Ga<sub>5</sub>Mo (No. 182) / r²SCAN / ρ × λ (worst axis): 41.9 ×10⁻¹⁶ Ω m²
Mg7Ga4 (P-6m2) / r²SCAN / ρ × λ (worst axis): 24.8 ×10⁻¹⁶ Ω m²